DFT results

When Na2TaNbO6 (Imm2) is calculated with AM05 (remark: doubtful), the harmonic mean of the directional hole effective masses is 1.641 m0.
When Cs2PbS4Zn2 (C2/m, No. 12) is calculated with GGA-PBEsol, the electron effective mass is 0.47 m0.
When AgS2SeSrY (Cmcm, No. 63) is calculated with HSE, the formation energy per atom is -1.75 eV per atom.
We ran r²SCAN on AsFe2PSr (I4mm, No. 107) and found that its a is 3.843 Å, its unit cell dimension c is 11.60 Å, its crystal density is 5.914 g/cm³, its mean nearest-neighbour distance is 2.408 Å and its average bond length from Sr to its 22 closest atoms is 3.510 Å.
We ran r²SCAN+rVV10 on Ca4N4Sn (P-1, No. 2) (remark: doubtful) and found that its harmonic mean of the directional hole effective masses is 2.954 m0.
We ran r²SCAN on Au2In2BiSb (R3m) and found that its formation energy per atom is -0.10 eV per atom.
We ran mTASK on RhRu3Sn8 (P422, No. 89) and found that its calculated VBM–CBM gap is 0.00 eV.
We ran B3LYP on AlAs2Ga2In2Sb3 (Cm, No. 8) and found that its volume is 30.0 Å3/atom.